Simulation summary

According to HSE06-D3(BJ)//r2SCAN+rVV10, MoCl5 adsorbed on a full inhibitor layer of pivalic acid (bound by tBuCOOH + OH* → C5H9O2* + H2O; 2.8 per nm²) on amorphous SiO2 with 4.1 OH/nm² (1.45 nm² of surface per supercell) (remark: not checked against measurements; one patch of a glass that a learned potential made; the slab has a lower form) has a molecular adsorption energy, E(surface + molecule) − E(surface) − E(molecule) of -0.97 eV.